Calculated properties

Q: What does r2SCAN+rVV10 give for a neutral Te atom on Si's site in Br-covered Si(001)-2×1 (2.36 nm² cell)?
A: The mean host–Te bond length for substitutional Te in the ninth atomic layer is 2.67 Å and the mean bond length of Te to its host neighbors in the outermost layer, with that site's Br taken off is 2.64 Å.